According to r2SCAN, Sn$_{2}$Al$_{3}$PdY$_{3}$ (P-62m) has a partial DOS of Y 4d states at E$_{F}$ per eV and Y atom of 0.63, a partial DOS of Pd 4d states at E$_{F}$ per eV and Pd atom of 0.34, a partial DOS of Al 3p states at E$_{F}$ per eV and Al atom of 0.26, a partial DOS of Sn 5s states at E$_{F}$ per eV and Sn atom of 0.035 and a partial DOS of Sn 5p states at E$_{F}$ per eV and Sn atom of 0.20.

At the r2SCAN level, C14 NbCo2 (P63/mmc) shows a partial DOS of Nb 4d states at E$_{F}$ per eV and Nb atom of 0.98 and a partial DOS of Co 3d states at E$_{F}$ per eV and Co atom of 1.17.

According to r2SCAN, Y2Pd4CuSb3 (P-4m2) has a partial DOS of Y 4d states at E$_{F}$ per eV and Y atom of 0.75, a partial DOS of Pd 4d states at E$_{F}$ per eV and Pd atom of 0.26, a partial DOS of Cu 3d states at E$_{F}$ per eV and Cu atom of 0.13, a partial DOS of Sb 5s states at E$_{F}$ per eV and Sb atom of 0.030 and a partial DOS of Sb 5p states at E$_{F}$ per eV and Sb atom of 0.37.

At the r2SCAN level, CrPrB$_{4}$ (Pbam) shows a partial DOS of Pr 5d states at E$_{F}$ per eV and Pr atom of 0.12, a partial DOS of Cr 3d states at E$_{F}$ per eV and Cr atom of 0.14 and a partial DOS of B 2p states at E$_{F}$ per eV and B atom of 0.018.

At the r2SCAN level, Y2Co2Zn3 (C2/m) shows a partial DOS of Y 4d states at E$_{F}$ per eV and Y atom of 0.56, a partial DOS of Co 3d states at E$_{F}$ per eV and Co atom of 0.59 and a partial DOS of Zn 3d states at E$_{F}$ per eV and Zn atom of 0.007.

According to r2SCAN, In$_{3}$ZnBa$_{3}$ (C2/m) has a partial DOS of Ba 5d states at E$_{F}$ per eV and Ba atom of 0.52, a partial DOS of Zn 3d states at E$_{F}$ per eV and Zn atom of 0.006, a partial DOS of In 5s states at E$_{F}$ per eV and In atom of 0.022 and a partial DOS of In 5p states at E$_{F}$ per eV and In atom of 0.55.

According to r2SCAN+rVV10, La$_{6}$SrTe$_{8}$ (Fm-3m) has a partial DOS of Sr 4d states at E$_{F}$ per eV and Sr atom of 0.10, a partial DOS of La 5d states at E$_{F}$ per eV and La atom of 0.60, a partial DOS of La 4f states at E$_{F}$ per eV and La atom of 0.13, a partial DOS of Te 5s states at E$_{F}$ per eV and Te atom of 0.002 and a partial DOS of Te 5p states at E$_{F}$ per eV and Te atom of 0.045.

At the r2SCAN level, Al$_{3}$PdTa$_{2}$ (P6$_{3}$/mmc) shows a partial DOS of Ta 5d states at E$_{F}$ per eV and Ta atom of 0.54, a partial DOS of Pd 4d states at E$_{F}$ per eV and Pd atom of 0.16 and a partial DOS of Al 3p states at E$_{F}$ per eV and Al atom of 0.12.

At the r2SCAN level, ScPd6Cu5 (Cmmm) shows a partial DOS of Sc 3d states at E$_{F}$ per eV and Sc atom of 0.24, a partial DOS of Pd 4d states at E$_{F}$ per eV and Pd atom of 0.12 and a partial DOS of Cu 3d states at E$_{F}$ per eV and Cu atom of 0.12.

According to r2SCAN, MgSr$_{6}$Ba$_{3}$ (P2$_{1}$/m) has a partial DOS of Ba 5d states at E$_{F}$ per eV and Ba atom of 0.63 and a partial DOS of Sr 4d states at E$_{F}$ per eV and Sr atom of 0.59.

According to r2SCAN, Sn$_{2}$Hf$_{5}$ (Cmcm) has a partial DOS of Hf 5d states at E$_{F}$ per eV and Hf atom of 0.68, a partial DOS of Sn 5s states at E$_{F}$ per eV and Sn atom of 0.007 and a partial DOS of Sn 5p states at E$_{F}$ per eV and Sn atom of 0.097.

At the r2SCAN level, U2Ga3Al (P63/mmc) shows a partial DOS of U 6d states at E$_{F}$ per eV and U atom of 0.26, a partial DOS of U 5f states at E$_{F}$ per eV and U atom of 0.69, a partial DOS of Ga 4s states at E$_{F}$ per eV and Ga atom of 0.017, a partial DOS of Ga 4p states at E$_{F}$ per eV and Ga atom of 0.079 and a partial DOS of Al 3p states at E$_{F}$ per eV and Al atom of 0.083.

According to r2SCAN, V2Fe3 (I4/mmm) has a partial DOS of V 3d states at E$_{F}$ per eV and V atom of 0.65 and a partial DOS of Fe 3d states at E$_{F}$ per eV and Fe atom of 0.40.

At the r2SCAN+rVV10 level, RhCs$_{2}$Br$_{6}$ (Fm-3m) shows a partial DOS of Rh 4d states at E$_{F}$ per eV and Rh atom of 1.71 and a partial DOS of Br 4p states at E$_{F}$ per eV and Br atom of 0.39.

According to r2SCAN, In$_{2}$Pd$_{6}$Ca$_{3}$ (Im-3m) has a partial DOS of Ca 3d states at E$_{F}$ per eV and Ca atom of 0.30, a partial DOS of Pd 4d states at E$_{F}$ per eV and Pd atom of 0.15, a partial DOS of In 5s states at E$_{F}$ per eV and In atom of 0.071 and a partial DOS of In 5p states at E$_{F}$ per eV and In atom of 0.47.

At the r2SCAN+rVV10 level, Hg$_{6}$As$_{2}$Br$_{2}$Cl (P-1) shows a partial DOS of Hg 5d states at E$_{F}$ per eV and Hg atom of 0.007, a partial DOS of As 4s states at E$_{F}$ per eV and As atom of 0.013, a partial DOS of As 4p states at E$_{F}$ per eV and As atom of 0.19, a partial DOS of Br 4p states at E$_{F}$ per eV and Br atom of 0.017 and a partial DOS of Cl 3p states at E$_{F}$ per eV and Cl atom of 0.042.

According to r2SCAN, GaAg$_{4}$Ca (F-43m) has a partial DOS of Ca 3d states at E$_{F}$ per eV and Ca atom of 0.31, a partial DOS of Ag 4d states at E$_{F}$ per eV and Ag atom of 0.045, a partial DOS of Ga 4s states at E$_{F}$ per eV and Ga atom of 0.066 and a partial DOS of Ga 4p states at E$_{F}$ per eV and Ga atom of 1.05.

At the r2SCAN level, WFeNi2 (I-4m2) shows a partial DOS of W 5d states at E$_{F}$ per eV and W atom of 0.67, a partial DOS of Fe 3d states at E$_{F}$ per eV and Fe atom of 0.91 and a partial DOS of Ni 3d states at E$_{F}$ per eV and Ni atom of 0.78.

At the r2SCAN level, Mg$_{2}$La$_{3}$Ca (P4/mmm) shows a partial DOS of Ca 3d states at E$_{F}$ per eV and Ca atom of 0.21, a partial DOS of La 5d states at E$_{F}$ per eV and La atom of 0.99 and a partial DOS of La 4f states at E$_{F}$ per eV and La atom of 0.060.

At the r2SCAN level, Zn$_{3}$Co$_{2}$La$_{2}$ (C2/m) shows a partial DOS of La 5d states at E$_{F}$ per eV and La atom of 0.68, a partial DOS of La 4f states at E$_{F}$ per eV and La atom of 0.084, a partial DOS of Co 3d states at E$_{F}$ per eV and Co atom of 0.71 and a partial DOS of Zn 3d states at E$_{F}$ per eV and Zn atom of 0.008.

At the r2SCAN+rVV10 level, Au$_{2}$S (P4/nmm) shows a partial DOS of Au 5d states at E$_{F}$ per eV and Au atom of 0.004 and a partial DOS of S 3p states at E$_{F}$ per eV and S atom of 0.005.

According to r2SCAN+rVV10, BiAu$_{2}$BaAs (P2$_{1}$/m) has a partial DOS of Ba 5d states at E$_{F}$ per eV and Ba atom of 0.17, a partial DOS of Au 5d states at E$_{F}$ per eV and Au atom of 0.090, a partial DOS of Bi 6s states at E$_{F}$ per eV and Bi atom of 0.039, a partial DOS of Bi 6p states at E$_{F}$ per eV and Bi atom of 0.47, a partial DOS of As 4s states at E$_{F}$ per eV and As atom of 0.020 and a partial DOS of As 4p states at E$_{F}$ per eV and As atom of 0.27.

At the r2SCAN level, UPd2Ga (Pnma) shows a partial DOS of U 6d states at E$_{F}$ per eV and U atom of 0.40, a partial DOS of U 5f states at E$_{F}$ per eV and U atom of 1.04, a partial DOS of Pd 4d states at E$_{F}$ per eV and Pd atom of 0.14, a partial DOS of Ga 4s states at E$_{F}$ per eV and Ga atom of 0.042 and a partial DOS of Ga 4p states at E$_{F}$ per eV and Ga atom of 0.32.

At the r2SCAN level, CuNiBa$_{2}$N (P4/mmm) shows a partial DOS of Ba 5d states at E$_{F}$ per eV and Ba atom of 0.45, a partial DOS of Ni 3d states at E$_{F}$ per eV and Ni atom of 0.54, a partial DOS of Cu 3d states at E$_{F}$ per eV and Cu atom of 0.025 and a partial DOS of N 2p states at E$_{F}$ per eV and N atom of 0.27.